Simulation summary

compound & space group & case & theory & remark & highest phonon wavenumber at q = 0 (without LO–TO splitting) [cm-1] \\
\hline
TaSi$_{2}$C$_{3}$ & P3m1, No. 156 & - & MACE-MPA-0 (machine-learned potential) & without LO-TO splitting & 724 \\
CaY$_{4}$Se$_{7}$ & Cm, No. 8 & - & DFT (r2SCAN) & without LO-TO splitting & 237 \\
Pd$_{2}$In$_{3}$ & P-3m1, No. 164 & -1.2% uniaxial strain along [0001] & MACE-MPA-0 (machine-learned potential) & without LO-TO splitting & 181 \\
Al$_{6}$N$_{2}$P$_{3}$As & P3m1, No. 156 & - & PET-MAD-S 1.6 (machine-learned potential) & without LO-TO splitting & 746 \\